Formula, System, Method, Remark, Si-C Wiberg bond order (bond to the leaving group), Intrinsic atomic orbital charge on the central Si [e], Intrinsic atomic orbital charge on the leaving C [e]
second transition state in the aqueous oxidation of the Si-C bond of Si(OSiH3)(OH)2-CH3 (a cluster model of a low-k organosilicate) by H2O2 with F⁻, "3 further explicit waters, etchant at 1 mol/L, its parts already together, multistep oxidation; at this point: C-O forms, Si-C breaks, O-O breaks and 2 H transfers", ωB97M-V/SMD//B3LYP-D4, -, 0.55, 1.79, -0.82
second transition state in the aqueous oxidation of the Si-C bond of Si(OH)F2-CH3 (a cluster model of a low-k organosilicate) by peracetic acid, "3 further explicit waters, etchant at 1 mol/L, multistep oxidation; at this point: C-O forms, Si-C breaks and O-O breaks", ωB97M-V/SMD//B3LYP-D4, "probably too high, as this functional overestimates saddles with a long O-O bond", 0.50, 1.88, -0.79